Calculated properties

Compound	Case	Method	Calculated width of the largest electronic gap close to EF [eV]	Calculated energy gap between occupied and unoccupied states [eV]
AsBiSe3	neutral antisite As on the Se sublattice (As_Se) (next to 3 As and 3 Bi) in a sheet, 45-atom cell	PBEsol	0.669	0.000